Simulation summary

- SrAu<sub>2</sub>Sn<sub>3</sub> [C2/m]: r2SCAN meta-GGA Sr 4d projected DOS at the Fermi level (states/eV per Sr atom) 0.31, Au 5d projected DOS at the Fermi level (states/eV per Au atom) 0.072, Sn 5s projected DOS at the Fermi level (states/eV per Sn atom) 0.047, Sn 5p projected DOS at the Fermi level (states/eV per Sn atom) 0.38
- MgNi2AsO6 [P1]: r²SCAN+U modulus of rigidity (G) 94.1 GPa, Young modulus 242 GPa, Poisson coefficient 0.28, ρ<sub>calc</sub> 5.42 g/cm³, inverse volume compressibility 187 GPa, universal elastic anisotropy index 0.23
- Cs<sub>3</sub>CeU<sub>2</sub>Te<sub>6</sub> [C2/m]: r²SCAN+rVV10 local magnetic moment on Ce 1.08 Bohr magnetons, local magnetic moment on U 2.82 Bohr magnetons
- NaCaF<sub>3</sub> [Pnma]: r²SCAN shifted to the HSE06 gap refractive index in the long-wavelength limit 1.39, ε<sub>inf</sub> 1.93, n(589 nm) 1.40, Δn(λ → ∞) 0.006, birefringence (λ = 589 nm) 0.006, Abbe number V<sub>d</sub> 97
- SrPdZn<sub>2</sub> [Cmcm]: r2SCAN meta-GGA absolute value of eQV_zz/h at the palladium nucleus 112 MHz, Pd NQR frequency ν<sub>NQR</sub> (highest line) 32.4 MHz, EFG V<sub>zz</sub> (Zn) 4.66 ×10²¹ V/m², zinc electric field gradient (EFG) asymmetry parameter 0.37, absolute value of eQV_zz/h at the zinc nucleus 13.7 MHz, Zn NQR frequency ν<sub>NQR</sub> (highest line) 4.02 MHz
- Ni<sub>2</sub>IrZn<sub>3</sub> [P-3m1]: r2SCAN meta-GGA nickel 3d occupation number per atom 9.1, DOS-weighted average of E − E<sub>F</sub> over occupied Ni 3d states -1.69 eV, iridium 5d occupation number per atom 8.6, DOS-weighted average of E − E<sub>F</sub> over occupied Ir 5d states -2.65 eV, zinc 3d occupation number per atom 10, DOS-weighted average of E − E<sub>F</sub> over occupied Zn 3d states -7.27 eV
- Si [C2/m]: r2SCAN meta-GGA C11 150 GPa, C12 36.6 GPa, C13 58.8 GPa, C22 181 GPa, C23 48.6 GPa, C33 179 GPa
- Rb<sub>3</sub>CuGe<sub>4</sub> [Pmmn]: HSE06 hybrid DFT theoretical direct band gap 1.68 eV, theoretical band-gap energy (incl. SOC) 1.42 eV
- C<sub>12</sub>H<sub>14</sub>BrCuN<sub>2</sub> [P-1]: r²SCAN+rVV10 B<sub>0</sub> 14 GPa
- CsNbCl<sub>6</sub> (caesium hexachloroniobate(V)) [C2/c]: r²SCAN+rVV10 energy spacing of the two uppermost valence bands 0.00 eV
- La<sub>2</sub>ZnSi [Fm-3m]: r2SCAN meta-GGA dip position in the reflection spectrum 620 nm, dip reflectance 51 %
- VW<sub>2</sub>Mo [F-43m]: r2SCAN meta-GGA B<sub>0</sub> 279 GPa
- Rb<sub>3</sub>U<sub>3</sub>GeSe<sub>8</sub> [R-3m]: r²SCAN+rVV10 electronic density of states N(E<sub>F</sub>) with SO coupling 0.29 per eV per atom
- Sr<sub>8</sub>Bi<sub>4</sub>OF<sub>2</sub> [I4/mmm]: r²SCAN with spin–orbit coupling SOC-induced valence-band spin splitting 0.00 meV, spin-splitting parameter α of the valence band 0.00 eV Å, conduction-band spin splitting 0.00 meV, linear spin-splitting coefficient of the conduction band 0.00 eV Å
- Zr<sub>4</sub>Ir<sub>2</sub>In<sub>5</sub> [P2/m]: r2SCAN meta-GGA zirconium 4d occupation number per atom 3.0, DOS-weighted average of E − E<sub>F</sub> over occupied Zr 4d states -2.48 eV, iridium 5d occupation number per atom 7.9, DOS-weighted average of E − E<sub>F</sub> over occupied Ir 5d states -3.38 eV, indium 5s occupation number per atom 1.1, DOS-weighted average of E − E<sub>F</sub> over occupied In 5s states -5.92 eV
- KMnCl<sub>3</sub> (potassium manganese trichloride) [Pm-3m]: r²SCAN+U Pugh's ratio B/G 1.94, longitudinal wave velocity 4.82 km/s, speed of sound (transverse waves) 2.67 km/s, mean sound velocity v<sub>m</sub> 2.97 km/s, characteristic Debye temperature Θ 301 K, minimum lattice thermal conductivity κ<sub>min</sub> 0.65 W/(m·K)
- W<sub>2</sub>Ru<sub>5</sub>Ir [Amm2]: r2SCAN meta-GGA electronic density of states N(E<sub>F</sub>) with SO coupling 0.74 per eV per atom, cohesive energy E<sub>c</sub> including the spin-orbit interaction 6.65 eV per atom
- Ca5In2Sn [I4/mcm]: r2SCAN meta-GGA abs. cross section per particle volume (small sphere in water, 400–700 nm) 30 μm²/μm³, abs. cross section per particle volume (small sphere in water, 700–1350 nm) 7.0 μm²/μm³
- Fe<sub>2</sub>Ti<sub>3</sub>Nb(PO<sub>4</sub>)<sub>6</sub> [P1]: r²SCAN+U hole effective mass along a direction 2° from [111] 30 m0
- TaFeRhGa [F-43m]: r2SCAN meta-GGA minimum Fe–Ga interatomic distance 2.64 Å, minimum Ta–Fe interatomic distance 2.64 Å, minimum Ta–Rh interatomic distance 2.64 Å
- GeVTe<sub>3</sub> [P-1]: r²SCAN+rVV10 cell volume per atom 28.2 Å³/atom
- Ir<sub>3</sub>Sn<sub>7</sub> [Im-3m]: r2SCAN meta-GGA electronic density of states N(E<sub>F</sub>) with SO coupling 0.18 per eV per atom
- TlAgMnCl<sub>4</sub> [P2<sub>1</sub>/m]: HSE06 hybrid DFT largest sphere-integrated Mn moment magnitude 4.31 Bohr magnetons
- Y<sub>6</sub>Zn<sub>2</sub>Ga [Immm]: r2SCAN meta-GGA absorptive part of the interband relative permittivity at 3 eV 8.6, absorptive part of the interband relative permittivity at 5 eV 5.2
- Pd<sub>2</sub>Pt<sub>8</sub>In [C2/m]: r2SCAN meta-GGA absorptive part of the interband relative permittivity at 0.5 eV 185, absorptive part of the interband relative permittivity at 0.75 eV 105, absorptive part of the interband relative permittivity at 1 eV 66, absorptive part of the interband relative permittivity at 1.25 eV 47, absorptive part of the interband relative permittivity at 1.5 eV 36, absorptive part of the interband relative permittivity at 2 eV 23
- Hf<sub>6</sub>Zn<sub>5</sub>Ga [Immm]: r2SCAN meta-GGA perceptual lightness L* 80, CIELAB red-green coordinate a* -1, b* value 2, C* value in CIELAB color space 2
- K<sub>3</sub>TlMn<sub>2</sub>Cl<sub>9</sub> [P-3m1]: r²SCAN+U+rVV10 DOS-weighted average of E − E<sub>F</sub> over occupied Mn 3d states -3.32 eV, chlorine 3p occupation number per atom 5.6, DOS-weighted average of E − E<sub>F</sub> over occupied Cl 3p states -2.65 eV
- SrHgPaBr<sub>6</sub> [P-31c]: r²SCAN+rVV10 mean net atomic charge of Sr from Bader analysis 1.60 e, mean net atomic charge of Hg from Bader analysis 0.02 e, mean net atomic charge of Pa from Bader analysis 2.32 e, mean net atomic charge of Br from Bader analysis -0.66 e
- AgInSe2 [Pna21]: r²SCAN+rVV10 C11 67.8 GPa, C12 46.5 GPa, C13 40.8 GPa, C22 68.5 GPa, C23 42.0 GPa, C33 83.1 GPa
- La2InGe2 [P4/mbm]: r2SCAN meta-GGA La 5d projected DOS at the Fermi level (states/eV per La atom) 0.61, La 4f projected DOS at the Fermi level (states/eV per La atom) 0.077, In 5s projected DOS at the Fermi level (states/eV per In atom) 0.19, In 5p projected DOS at the Fermi level (states/eV per In atom) 0.24, Ge 4s projected DOS at the Fermi level (states/eV per Ge atom) 0.040, Ge 4p projected DOS at the Fermi level (states/eV per Ge atom) 0.20
- YSbS [I4/mmm]: r2SCAN meta-GGA average imaginary part of the interband relative permittivity (800–2500 nm) 4.8
- Ca<sub>2</sub>NiRhGa [Imm2]: r2SCAN meta-GGA C11 137 GPa, C12 46.2 GPa, C13 69.7 GPa, C22 103 GPa, C23 39.1 GPa, C33 122 GPa